First-principles data

Within PET-OMat-S (machine-learned potential), MnRb₃H₆ (No. 225) (remark: without LO-TO splitting) is found to have a highest optical phonon frequency at Γ of 1645 cm^-1. Within PET-OMat-S (machine-learned potential), PdTe (No. 225) (remark: without LO-TO splitting) is found to have a highest optical phonon frequency at Γ of 129 cm^-1. NaHS (Pmc21) was studied in DFT (PBEsol) (remark: without LO-TO splitting), where its highest optical phonon frequency at Γ equals 2571 cm^-1. BiInKCs (No. 160) was studied in PET-OMAD-S (machine-learned potential) (remark: without LO-TO splitting), where its highest optical phonon frequency at Γ equals 144 cm^-1. Within DFT (PBEsol), PdMg₂H₄ (No. 139) (remark: without LO-TO splitting) is found to have a highest optical phonon frequency at Γ of 1906 cm^-1. AgCu2BiSe4 (I-42m) was studied in DFT (PBEsol) (remark: without LO-TO splitting), where its highest optical phonon frequency at Γ equals 206 cm^-1. GaCuU (No. 194) was studied in SevenNet-0 (machine-learned potential) (remark: without LO-TO splitting), where its highest optical phonon frequency at Γ equals 183 cm^-1. Within DFT (PBEsol), NbNaTe₂ (No. 187) (remark: without LO-TO splitting) is found to have a highest optical phonon frequency at Γ of 267 cm^-1. CuPt₄Ni₃ (No. 123) was studied in DFT (PBEsol) (remark: without LO-TO splitting), where its highest optical phonon frequency at Γ equals 251 cm^-1. Within DFT-LDA, Ni₂Fe₂Co₃Mn (No. 115) (remark: not the ground state; doubtful; without LO-TO splitting) is found to have a highest optical phonon frequency at Γ of 281 cm^-1. Within DFT (r2SCAN), Si4Ge3Sn (Pmm2) (+1.5% biaxial strain in the (010) plane) (remark: without LO-TO splitting) is found to have a highest optical phonon frequency at Γ of 397 cm^-1. Ta₅ZrC₄ (No. 156) was studied in hybrid DFT (HSE06) (remark: without LO-TO splitting), where its highest optical phonon frequency at Γ equals 669 cm^-1.